Computed values

[r2SCAN] diamond cubic Si (space group Fd-3m), interstitial B, charge -1, C1 but nearly Cs symmetry, local vibrational mode: the highest of 3: harmonic wavenumber = 819 cm-1, harmonic wavenumber (64-site cell, one k-point) = 831 cm-1, harmonic wavenumber (¹⁰B in place of ¹¹B at the defect's B) = 853 cm-1
[rev-vdW-DF2] α-cristobalite SiO2(101) with 4.9 single silanols per nm², band of the C-C stretch of CH2 bonded to C and Si (mixed with the rock of CH3 bonded to C; C-C stretch of CH3 bonded to C; the lower in wavenumber of 2 such; one mode per cell) at the reacting site after the step O-H* + Si(nPr)(OMe)3 → O-Si(nPr)(OMe)2* + MeOH, 1.6 nm² cell (remark: such values missed their lab check in r2SCAN+rVV10; the product may have lower forms): harmonic wavenumber = 870 cm-1
[ωB97X-D3(BJ)] gaseous Sb(SH)⁺, doublet, cation of: (sulfanyl)antimony: harmonic wavenumber (mode 1 of 3 in ascending order) = 456 cm-1, harmonic wavenumber (mode 2 of 3 in ascending order) = 714 cm-1, harmonic wavenumber (mode 3 of 3 in ascending order) = 2688 cm-1
[HSE06] Ge, defect pair of H in an interstitial position and a substitutional C impurity, at the measured lattice, charge -1, C3v symmetry, local vibrational mode: the 3rd highest of 4, 2-fold degenerate: harmonic wavenumber (64-site cell, one k-point) = 608 cm-1
[HSE06 at r²SCAN's lattice] InGaZnO₄ (space group P2/m), defect pair of a substitutional N impurity at the O site and a substitutional N impurity at the O site, Ga and Zn ordered in rows, charge +1, Ci but nearly C2h symmetry, local vibrational mode: the 2nd highest of 3 found about its light atoms (remark: its lab check passed, but had no case like this; the defect has a further local mode, which wasn't calculated): harmonic wavenumber = 780 cm-1
[PBEsol at r²SCAN's lattice] InP, defect pair of an In vacancy and a substitutional Si impurity at the In site, charge -2, Cs symmetry, local vibrational mode: the 2nd highest of 6 found about its light atoms (remark: further local modes may be missing): harmonic wavenumber (64-site cell, one k-point) = 386 cm-1
[r²SCAN+rVV10] bare α-Al2O3(0001), gain peak (mostly the antisymmetric deformation of CH3 bonded to N) in the infrared difference spectrum (after less before, reacting groups only, field normal to the surface, 20 cm-1 line width) of the step SiMe3(NMe2) → SiMe3* + NMe2*, 1.4 nm² cell (remark: such values missed their lab check in r2SCAN+rVV10; the product may have lower forms): harmonic wavenumber = 1505 cm-1
[rev-vdW-DF2] otherwise clean GaN(10-10), band of the bend of GaH bonded to three N (mixed with the skeletal bend at NH bonded to three Ga; one mode per cell) at the reacting site before the step H* + H* → H2(g) (at two bonded surface atoms (Ga-H and N-H)), simulation cell of 1.3 nm²: harmonic wavenumber = 618 cm-1